* Al2Ge3O9 [P321]: hybrid DFT (HSE06) calculated bandgap energy 5.7 eV